First-principles data

r²SCAN gives GaSi23 [Pm-3n] a mean Bader basin volume (Ga) of 19.5 Å³ and a mean Bader basin volume (Si) of 21.3 Å³.

r²SCAN+rVV10 predicts that Ba2Ca2BiSbN [I4mm] has a mean Bader basin volume (Ba) of 30.3 Å³, a mean Bader basin volume (Ca) of 14.2 Å³, a mean Bader basin volume (Bi) of 54.6 Å³, a mean Bader basin volume (Sb) of 53.7 Å³ and a mean Bader basin volume (N) of 20.4 Å³.